splitting of an adsorbed H₂ molecule into 2 H adatoms on F-precovered Ir(111), F coverage 7.8 nm⁻², 1.03 nm² cell
functional: harmonic transition-state theory on rev-vdW-DF2
remark: this method missed its lab check on clean surfaces' barriers; an adsorbed state may be short-lived
decadic logarithm of the forward rate coefficient in s⁻¹ at 200 °C: 13.0
decadic logarithm of the forward rate coefficient in s⁻¹ at 300 °C: 13.1
decadic logarithm of the forward rate coefficient in s⁻¹ at 400 °C: 13.1

ε-TaN(101̄1) surface reaction TaF₅(ad) + H(ad) → TaF₄(ad) + HF(ad) (N termination)
functional: harmonic transition-state theory on rev-vdW-DF2
remark: this method missed its lab check on barriers; a lower path, on which other bonds change too, may exist; only an estimate, as no saddle converged; a reactant or product has no intact minimum
log10 of the forward rate coefficient in s⁻¹ per surface site at 200 °C, for unit coverages of the reactants: -17.4
log10 of the forward rate coefficient in s⁻¹ per surface site at 300 °C, for unit coverages of the reactants: -12.0
log10 of the forward rate coefficient in s⁻¹ per surface site at 400 °C, for unit coverages of the reactants: -8.2

surface reaction C₂H₅(a) → CH₃CH(a) + H(a) on the Si termination of TiSi(210) (unit cell axes b < c < a)
functional: harmonic transition-state theory on r2SCAN+rVV10//rev-vdW-DF2
remark: the same calculation in rev-vdW-DF2 missed its lab check on barriers; the barrier may be too low, as DFT didn't follow the whole path
decadic logarithm of the forward rate coefficient in s⁻¹ at 200 °C: 6.7
decadic logarithm of the forward rate coefficient in s⁻¹ at 300 °C: 7.7
decadic logarithm of the forward rate coefficient in s⁻¹ at 400 °C: 8.4
log10 of the reverse rate coefficient in s⁻¹ per surface site at 300 °C, for unit coverages of the reacting species: 5.0

the reaction SiI3OC(CH3)(CHC(CH3)(O))* → SiI2OC(CH3)(CHC(CH3)(O))* + I* on Ni/Si-terminated NiSi(111)
functional: harmonic transition-state theory on RPBE//rev-vdW-DF2
remark: a lower, chelated state may have been missed; the barrier may be too low, as DFT didn't follow the whole path
decadic logarithm of the forward rate coefficient in s⁻¹ at 200 °C: 10.1
decadic logarithm of the forward rate coefficient in s⁻¹ at 300 °C: 10.5
decadic logarithm of the forward rate coefficient in s⁻¹ at 400 °C: 10.8